Calculated properties

With r²SCAN with independent particles and HSE06's gap, at 546 nm, we obtain for NaMgAl(CN2)F4 [Pnma] (gap: HSE06, wavelength: 546, thickness: 500) a refractive index at 546 nm, if that lies below the direct gap of 1.58 and a birefringence at 546 nm, if that lies below the direct gap of 0.370.